First-principles data

InGaZnO4 with an amorphous structure, O atom (bonded to 2 Ga and 1 Zn; 3.13 Å from the defect) at an O vacancy holding one H (charge +1; as H on metal; the missing O was bonded to 1 Ga and 2 Zn; nearest metals Zn at 1.8 Å, Zn at 2.6 Å, Ga at 3.5 Å, Zn at 3.6 Å and Zn at 3.6 Å) by r2SCAN (remark: such values missed their lab check; a learned potential made the glass; includes a lasting rearrangement of the glass; the sign means little, as η is near 1) => C_Q (e²qQ/h) of ¹⁷O 4.28 MHz, asymmetry parameter of the nuclear quadrupole interaction 0.90
hydroxylated α-cristobalite SiO2(101) with 4.9 single silanols per nm², reaction O-SiMe3* + Si2Cl6 → O-Si(SiCl3)Cl2* + SiMe3Cl (inhibitor's displacement; following O-H* + SiMe3(NMe2) → O-SiMe3* + HNMe2; the grafted Si is bonded to one O of the surface; SiCl3 = trichlorosilyl), 1.63 nm² slab cell by transition-state theory on rev-vdW-DF2//r2SCAN+rVV10 (remark: not checked against measurements) => log10 k (s⁻¹) for barrier crossing from the adsorbed state, 100 °C -28.2, log10 k (s⁻¹) for barrier crossing from the adsorbed state, 200 °C -20.1, log10 k (s⁻¹) for barrier crossing from the adsorbed state, 300 °C -14.8, log10 k (s⁻¹) for barrier crossing from the adsorbed state, 400 °C -11.1